NbP (I4$_{1}$md, #109), free-standing (100) slab, 0.67 nm thick,, 4 atomic layers thick, top surface covered by an ordered chlorine overlayer at 2.6 atoms nm⁻², T = 300 K, current ∥ [001] | RPBE on rescaled r2SCAN geometries (remark: not checked against measurements) | Sharvin conductance per unit width with E$_{F}$ shifted by -0.2 eV: 1.01 G₀/nm | Sharvin conductance per unit width with E$_{F}$ shifted by -0.1 eV: 1.71 G₀/nm | Sharvin conductance per unit width with E$_{F}$ shifted by +0.1 eV: 1.82 G₀/nm | Sharvin conductance per unit width with E$_{F}$ shifted by +0.2 eV: 1.52 G₀/nm